Calculated properties

According to r2SCAN, the 24 In atoms in low-density non-crystalline InGaZnO₄ (mass density 4.75 g/cm³) (defect-free, melt-quenched sample 3) (remark: not checked against measurements; a learned potential made the glass) has an average initial-state chemical shift in In 1s binding energy for the 3 sites that are 4-fold coordinated by oxygen, referenced to the mean over all indium sites of 0.07 eV, an average initial-state chemical shift in In 1s binding energy for the 17 sites that are 5-fold coordinated by oxygen, referenced to the mean over all indium sites of -0.03 eV and an average initial-state chemical shift in In 1s binding energy for the 4 sites that are 6-fold coordinated by oxygen, referenced to the mean over all indium sites of 0.06 eV.
According to r2SCAN, the 42 In atoms in amorphous oxide with a metal composition of In:Ga:Zn = 3:1:1 (defect-free, melt-quenched sample 3) (remark: not checked against measurements; a learned potential made the glass) has an average initial-state chemical shift in In 1s binding energy for the 18 sites that are 5-fold coordinated by oxygen, referenced to the mean over all indium sites of 0.08 eV and an average initial-state chemical shift in In 1s binding energy for the 23 sites that are 6-fold coordinated by oxygen, referenced to the mean over all indium sites of -0.06 eV.
According to r2SCAN, the 40 In atoms in amorphous oxide with a metal composition of In:Ga:Zn = 5:1:3 (defect-free, melt-quenched sample 4) (remark: not checked against measurements; a learned potential made the glass) has an average initial-state chemical shift in In 1s binding energy for the 18 sites that are 5-fold coordinated by oxygen, referenced to the mean over all indium sites of 0.10 eV and an average initial-state chemical shift in In 1s binding energy for the 22 sites that are 6-fold coordinated by oxygen, referenced to the mean over all indium sites of -0.08 eV.
According to r2SCAN, the 54 In atoms in amorphous In-Ga oxide (In:Ga = 3:1) (defect-free, quenched sample 1) (remark: not checked against measurements; a learned potential made the glass) has an average initial-state chemical shift in In 1s binding energy for the 20 sites that are 5-fold coordinated by oxygen, referenced to the mean over all indium sites of 0.04 eV and an average initial-state chemical shift in In 1s binding energy for the 31 sites that are 6-fold coordinated by oxygen, referenced to the mean over all indium sites of -0.06 eV.
According to r2SCAN, the 60 In atoms in amorphous oxide with a metal composition of In:Ga:Zn = 10:1:1 (defect-free, melt-quenched sample 4) (remark: not checked against measurements; a learned potential made the glass) has an average initial-state chemical shift in In 1s binding energy for the 28 sites that are 5-fold coordinated by oxygen, referenced to the mean over all indium sites of 0.04 eV and an average initial-state chemical shift in In 1s binding energy for the 29 sites that are 6-fold coordinated by oxygen, referenced to the mean over all indium sites of -0.05 eV.
According to r2SCAN, the 36 In atoms in amorphous oxide with a metal composition of In:Ga:Zn = 2:1:1 (defect-free, melt-quenched sample 5) (remark: not checked against measurements; a learned potential made the glass) has an average initial-state chemical shift in In 1s binding energy for the 4 sites that are 4-fold coordinated by oxygen, referenced to the mean over all indium sites of 0.26 eV, an average initial-state chemical shift in In 1s binding energy for the 17 sites that are 5-fold coordinated by oxygen, referenced to the mean over all indium sites of 0.03 eV and an average initial-state chemical shift in In 1s binding energy for the 15 sites that are 6-fold coordinated by oxygen, referenced to the mean over all indium sites of -0.10 eV.
According to r2SCAN, the 28 In atoms in amorphous oxide with a metal composition of In:Ga:Zn = 2:2:1 (defect-free, melt-quenched sample 7) (remark: not checked against measurements; a learned potential made the glass) has an average initial-state chemical shift in In 1s binding energy for the 9 sites that are 5-fold coordinated by oxygen, referenced to the mean over all indium sites of 0.01 eV and an average initial-state chemical shift in In 1s binding energy for the 18 sites that are 6-fold coordinated by oxygen, referenced to the mean over all indium sites of -0.05 eV.
At the r2SCAN level, the 36 In atoms in amorphous In-Ga-Zn oxide (In:Ga:Zn = 3:1:2) (defect-free, quenched sample 5) (remark: not checked against measurements; a learned potential made the glass) shows an average initial-state chemical shift in In 1s binding energy for the 4 sites that are 4-fold coordinated by oxygen, referenced to the mean over all indium sites of 0.07 eV, an average initial-state chemical shift in In 1s binding energy for the 20 sites that are 5-fold coordinated by oxygen, referenced to the mean over all indium sites of 0.05 eV and an average initial-state chemical shift in In 1s binding energy for the 12 sites that are 6-fold coordinated by oxygen, referenced to the mean over all indium sites of -0.11 eV.
According to r2SCAN, the 18 In atoms in amorphous In-Zn oxide (In:Zn = 1:3) (defect-free, quenched sample 2) (remark: not checked against measurements; a learned potential made the glass) has an average initial-state chemical shift in In 1s binding energy for the 10 sites that are 5-fold coordinated by oxygen, referenced to the mean over all indium sites of 0.03 eV and an average initial-state chemical shift in In 1s binding energy for the 8 sites that are 6-fold coordinated by oxygen, referenced to the mean over all indium sites of -0.04 eV.
According to r2SCAN, the 24 In atoms in amorphous oxide with a metal composition of In:Ga:Zn = 2:3:1 (defect-free, melt-quenched sample 2) (remark: not checked against measurements; a learned potential made the glass) has an average initial-state chemical shift in In 1s binding energy for the 9 sites that are 5-fold coordinated by oxygen, referenced to the mean over all indium sites of 0.19 eV and an average initial-state chemical shift in In 1s binding energy for the 14 sites that are 6-fold coordinated by oxygen, referenced to the mean over all indium sites of -0.15 eV.